compound & symmetry & functional & remark & highest Γ-point phonon frequency [1/cm] \\
\hline
Ga2AlNAs2 & Imm2 & PBE+D4 & without LO-TO splitting & 484 \\